When Ga substituting for Si in plane 2 (site 3, 4 Si neighbors) at the a-Ni0.50Si0.50/Si interface, sample 4 is calculated with r2SCAN, the dopant-induced volume change ΔV is -0.276 Å³, the residual ΔE after dopant removal is 0.0021 eV and the magnitude of the residual volume change ΔV_res after dopant removal is 0.18 Å³. We ran r2SCAN on S for Si in plane 2 (site 2, with 1 Ti and 4 Si as neighbours) at a contact of amorphous Ti0.50Si0.50 on Si, sample 26 and found that its dopant-induced volume change ΔV is 4.43 Å³, its residual ΔE after dopant removal is 0.00088 eV and its magnitude of the residual volume change ΔV_res after dopant removal is 0.24 Å³. We ran r2SCAN on Sn for Si in the film (site 11, with 6 Ti and 2 Si as neighbours) at a contact of amorphous Ti0.62Si0.38 on Si, sample 2 and found that its dopant-induced volume change ΔV is 9.48 Å³, its residual ΔE after dopant removal is 0.00054 eV and its magnitude of the residual volume change ΔV_res after dopant removal is 0.16 Å³. When B substituting for Si in plane 4 (site 3, 4 Si neighbors) at the a-Ti0.50Si0.50/Si interface, sample 6 is calculated with r2SCAN, the dopant-induced volume change ΔV is -11.3 Å³, the residual ΔE after dopant removal is 0.00085 eV and the magnitude of the residual volume change ΔV_res after dopant removal is 0.0076 Å³. We ran r2SCAN on sample 23 of the Si/amorphous Ti0.50Si0.50 junction with Si replaced by Sb at site 5 of the film (neighbour shell of 6 Ti and 2 Si) and found that its dopant-induced volume change ΔV is 5.15 Å³, its residual ΔE after dopant removal is 0.00086 eV and its magnitude of the residual volume change ΔV_res after dopant removal is 0.046 Å³. When As for Si in plane 1 (site 1, with 2 Ge and 2 Si as neighbours) at a contact of amorphous Ti0.33(Si,Ge)0.67 on Si0.5Ge0.5, sample 2 is calculated with r2SCAN, the dopant-induced volume change ΔV is 2.00 Å³, the residual ΔE after dopant removal is 0.00072 eV and the magnitude of the residual volume change ΔV_res after dopant removal is 0.11 Å³. We ran r2SCAN on the sulfur interstitial at site 3 (3 Ti, 1 Ge and 3 Si neighbours) in an amorphous Ti0.50(Si,Ge)0.50 contact layer on Si0.5Ge0.5 (sample 10) and found that its dopant-induced volume change ΔV is 6.19 Å³, its residual ΔE after dopant removal is -0.0020 eV and its magnitude of the residual volume change ΔV_res after dopant removal is 0.32 Å³. We ran r2SCAN on the Al impurity occupying Si site 5 in layer 1 of an amorphous Ti0.50Si0.50 contact to Si (1 Ti and 4 Si neighbors, wide sample 6) and found that its dopant-induced volume change ΔV is 7.85 Å³, its residual ΔE after dopant removal is 0.0012 eV and its magnitude of the residual volume change ΔV_res after dopant removal is 0.22 Å³. We ran r2SCAN on Sn-doped a-Hf0.50Si0.50/Si contact sample 3 (dopant on Si site 2, layer 2, coordination: 1 Hf + 4 Si) and found that its dopant-induced volume change ΔV is 10.1 Å³, its residual ΔE after dopant removal is 0.00013 eV and its magnitude of the residual volume change ΔV_res after dopant removal is 0.12 Å³. When In substituting for Si in plane 2 (site 3, 4 Si neighbors) at the a-Ti0.33Si0.67/Si interface, sample 4 is calculated with r2SCAN, the dopant-induced volume change ΔV is 8.63 Å³, the residual ΔE after dopant removal is 0.0016 eV and the magnitude of the residual volume change ΔV_res after dopant removal is 0.076 Å³. When the aluminum dopant occupying germanium site 4, surrounded by 2 Ti, 3 Ge and 1 Si, in the film of an a-Ti0.33(Si,Ge)0.67-on-Si0.5Ge0.5 contact (sample 4) is calculated with r2SCAN, the dopant-induced volume change ΔV is -0.355 Å³, the residual ΔE after dopant removal is 0.0014 eV and the magnitude of the residual volume change ΔV_res after dopant removal is 0.030 Å³. When the B_Si point defect with 3 Ti, 2 Ge and 2 Si neighbours in amorphous Ti0.50(Si,Ge)0.50 at its contact with the Si0.5Ge0.5 substrate (site 4 of sample 4) is calculated with r2SCAN, the dopant-induced volume change ΔV is -2.55 Å³, the residual ΔE after dopant removal is 0.00047 eV and the magnitude of the residual volume change ΔV_res after dopant removal is 0.47 Å³. We ran r2SCAN on Se-doped a-Ti0.50Ge0.50/Ge contact sample 1 (dopant on Ge site 3, layer 2, coordination: 1 Ti + 4 Ge) and found that its dopant-induced volume change ΔV is -5.56 Å³, its residual ΔE after dopant removal is 0.00055 eV and its magnitude of the residual volume change ΔV_res after dopant removal is 0.37 Å³. We ran r2SCAN on Sb for Si in plane 3 (site 3, with 4 Si as neighbours) at a contact of amorphous Co0.50Si0.50 on Si, sample 2 and found that its dopant-induced volume change ΔV is 8.10 Å³, its residual ΔE after dopant removal is 8e-05 eV and its magnitude of the residual volume change ΔV_res after dopant removal is 0.022 Å³. When As-doped a-Ti0.50Si0.50/Si contact sample 26 (dopant on Si site 2, layer 2, coordination: 1 Ti + 4 Si) is calculated with r2SCAN, the dopant-induced volume change ΔV is 4.13 Å³, the residual ΔE after dopant removal is 0.0014 eV and the magnitude of the residual volume change ΔV_res after dopant removal is 0.10 Å³. When P substituting for Si in plane 4 (site 1, 4 Si neighbors) at the a-Ti0.33Si0.67/Si interface, sample 1 is calculated with r2SCAN, the dopant-induced volume change ΔV is -1.08 Å³, the residual ΔE after dopant removal is 0.00067 eV and the magnitude of the residual volume change ΔV_res after dopant removal is 0.0033 Å³. We ran r2SCAN on sample 8 of the Si/amorphous Ti0.50Si0.50 junction with Si replaced by Ga at site 13 of the film (neighbour shell of 6 Ti and 1 Si) and found that its dopant-induced volume change ΔV is 2.51 Å³, its residual ΔE after dopant removal is 0.0019 eV and its magnitude of the residual volume change ΔV_res after dopant removal is 0.024 Å³. We ran r2SCAN on the indium dopant replacing silicon at site 1 of plane 1, next to 3 Ti, 2 Ge and 1 Si atoms, at the interface between Si0.5Ge0.5 and amorphous Ti0.62(Si,Ge)0.38 (sample 3) and found that its dopant-induced volume change ΔV is 7.97 Å³, its residual ΔE after dopant removal is 0.00015 eV and its magnitude of the residual volume change ΔV_res after dopant removal is 0.25 Å³. When Sb in a void on the film side of the a-Ti0.50Ge0.50/Ge interface (sample 1, site 1, coordinated by 3 Ti and 5 Ge) is calculated with r2SCAN, the dopant-induced volume change ΔV is 7.46 Å³, the residual ΔE after dopant removal is 8e-05 eV and the magnitude of the residual volume change ΔV_res after dopant removal is 0.24 Å³. When Se for Ge in plane 1 (site 3, with 1 Ti, 2 Ge and 1 Si as neighbours) at a contact of amorphous Ti0.33(Si,Ge)0.67 on Si0.5Ge0.5, sample 2 is calculated with r2SCAN, the dopant-induced volume change ΔV is 4.23 Å³, the residual ΔE after dopant removal is -0.00047 eV and the magnitude of the residual volume change ΔV_res after dopant removal is 0.11 Å³. We ran r2SCAN on Sb substituting for Si in plane 2 (site 1, 4 Si neighbors) at the a-Mo0.33Si0.67/Si interface, sample 4 and found that its dopant-induced volume change ΔV is 8.33 Å³, its residual ΔE after dopant removal is 0.00067 eV and its magnitude of the residual volume change ΔV_res after dopant removal is 0.18 Å³. When Se in a void on the film side of the a-Ti0.50Si0.50/Si interface (wide sample 6, site 1, coordinated by 1 Ti and 7 Si) is calculated with r2SCAN, the dopant-induced volume change ΔV is 24.5 Å³, the residual ΔE after dopant removal is 0.0012 eV and the magnitude of the residual volume change ΔV_res after dopant removal is 0.16 Å³. We ran r2SCAN on C-doped a-Ti0.62Si0.38/Si contact sample 1 (dopant on Si site 3, layer 2, coordination: 1 Ti + 4 Si) and found that its dopant-induced volume change ΔV is -12.0 Å³, its residual ΔE after dopant removal is 0.00046 eV and its magnitude of the residual volume change ΔV_res after dopant removal is 0.12 Å³. When a-Ti0.33(Si,Ge)0.67/Si0.5Ge0.5 (contact sample 1, dopant: Sb on Ge, plane 2, site 4, NN: 3 Ge, 1 Si) is calculated with r2SCAN, the dopant-induced volume change ΔV is 7.02 Å³, the residual ΔE after dopant removal is 0.00015 eV and the magnitude of the residual volume change ΔV_res after dopant removal is 0.11 Å³.